Calculated properties

With r²SCAN with semicore states, we obtain for a Ga atom (bonded to 5 O at 1.86 to 2.29 Å) in a-InGaZnO4 (low density, 5.53 g/cc) (quenched structure 3, no defects) (remark: such values missed their lab check; a learned potential made the glass) a ⁷¹Ga C_Q of -26.7 MHz.